Computed values

LC-ωPBE-D3(BJ)/SMD//B3LYP-D4 gives rupture of the Si–O bond of Si(OH)2F-OSi(OH)3 (a molecular model of SiO2) by H2PO4⁻-assisted water attack in aqueous medium (3 further explicit waters, etchant at 1 mol/L, associative path) (remark: this method missed its lab check; the change with temperature is unreliable) a log10 of the reaction rate per bond in 1/s from the Eyring equation at 80 °C with 1 M etchant of 3.8 and a log10 of the reaction rate per bond in 1/s from the Eyring equation at 160 °C with 1 M etchant of 4.0.